Simulation summary

- ordered Ba₀.₅Sr₀.₂₅Ca₀.₂₅TiO₃ (space group #139): r2SCAN (remark: doubtful: it includes the strain energy of another functional's geometry) energy of mixing from BaSrTi2O6 and BaCaTi2O6 in the P4/mmm structure 0.391 meV/atom